Simulation summary

monoclinic AlIn2ScO6 [Cm, monoclinic], +2% biaxial (010) strain at constant perpendicular cell length; DFT-LDA (remark: doubtful); harmonic average of the effective mass of holes over crystal directions 2.810 m_e; strain energy per atom 11.48 meV atom⁻¹
trigonal TiGeSi2O8 [P3m1, trigonal]; DFT (PBEsol); mean atomic volume 19.6 A^3/atom
orthorhombic GaIn2ScN4 [Cmmm, orthorhombic], ε = +2.25% along [001], all other strain components zero; DFT-LDA; calculated smallest direct gap 0.284 eV
monoclinic Al2GaN3 [Cm, monoclinic], (001) in-plane biaxial strain of +3.6%; DFT (PBE); distance from gallium to the furthest atom in its first coordination sphere 2.018 Å; perpendicular strain ε⊥ along the (001) normal -2.509 %